Simulation summary

Task: estimate the r²SCAN+U result for tetragonal Cs$_{2}$F$_{6}$Mo in I4/mmm.
Answer: heat of formation -3.0 eV per atom